DFT results

Formula  Space group  Functional  Result
tetragonal AgLaCuGa₂  No. 119  DFT (PBEsol)  elastic stiffness coefficient c33 119.2 GPa; elastic stiffness coefficient c44 32.97 GPa; intraband plasma frequency ω_p (isotropic average) 5.327 eV; Drude ħω_p (ab-plane component) 4.935 eV; free-carrier plasma energy in the c direction 6.036 eV; orientationally averaged ρλ figure of merit 11.58 10⁻¹⁶ Ω m²
rhombohedral Ca₂Au₃Si  No. 166  DFT (PBEsol)  elastic stiffness coefficient c33 146.6 GPa; elastic stiffness coefficient c44 33.09 GPa; ν (Hill average) 0.323; polycrystalline P-wave velocity 3.818 km/s; S-wave velocity of the polycrystalline material 1.952 km/s; Debye characteristic temperature from elastic data 241.6 K